First-principles data

- hexagonal InC (indium carbide) (P63/mmc), (0001) facet, 10.0 Å thick layer: DFT (r2SCAN) calculated bandgap energy 0.0 eV
- SbVS4 (P-6m2), Hg substituting for Sb, 1 in 4: PBE+D3(BJ) (remark: doubtful) total magnetic moment per cell 2.411 μB
- triclinic InGaO3 (indium gallium oxide) (P1), Al_Ga center (4-fold site), 1 in every 6 substituted: HSE06@PBE calculated widest gap in the density of states around EF 2.643 eV, calculated HOMO-LUMO gap 2.643 eV; vs lab value: undoped InGaO3 (β-Ga2O3 type, C2/m): band gap = 3.3 eV (approximate)
- monoclinic SnSSe (C2/m): PBE+D3(BJ) V/N 24 Å³ per atom
- CuPt-type InAlP2 (11-20) surface, 6.0 Å thick layer: DFT-PBEsol calculated bandgap energy 0.6 eV; vs lab value: Al0.5In0.5P (alloy, F-43m): smallest direct gap = 2.61 eV (film, 6e+17 carriers per cm³, p-type cladding layer in laser structure, photoreflectance)
- Ag2SnTe3 (Imm2), (100) surface, 6.8 Å film: DFT (LDA) calculated bandgap energy 0.0 eV; vs lab value: bulk Ag2SnTe3 (phase not stated): band gap = 0.08 eV (thermal gap, transport)
- rhombohedral AlInN2 (aluminum indium nitride) (R3m), C_N center (next to 3 Al and 1 In), 12.5% C substitution: PBE+D3 (remark: doubtful) total magnetic moment per cell 0.345 μB, maximum spin magnetic moment on a single atom 0.134 μB
- rhombohedral BiSbTe3 (R3m), sheet, 2 ML: PBE0@PBE (remark: doubtful) electron affinity 4.0 eV
- trigonal MgCdZnO3 (magnesium cadmium zinc oxide) (P3m1), V_Zn^{0} center, 24-atom simulation cell: DFT-PBE average nearest-neighbor outward relaxation at the defect site 0.232 Å, greatest distance moved by any host atom 0.263 Å
- rhombohedral cobalt monoaluminide (CoAl) (R-3m), (11-20) facet, 8.0 Å thick layer: DFT-PBEsol net spin moment 0.3 μB per atom
- tetragonal Ac4O4Br3Cl (I4mm): MACE-MPA-0+D3(BJ) (machine-learned potential) highest Gamma-point phonon wavenumber of the calculated cell 485.6 cm-1, enthalpy of mixing ΔH_mix from the P4/nmm end members AcOCl and AcOBr 5.01 meV/atom
- trigonal Ga6PAs5 (P3m1), V_As^{0} center (site 5 of 5), 36-atom simulation cell: r2SCAN+D3(BJ) (remark: doubtful: the moment doesn't fit the electron count, so bands are partly filled on this k-mesh) total magnetic moment per cell 0.500 μB, maximum spin magnetic moment on a single atom 0.052 μB